## Hf3SiO8 (space group No. 215)
HSE06 results
theoretical minimum direct band gap: 6.07 eV
theoretical band gap with SOC: 6.03 eV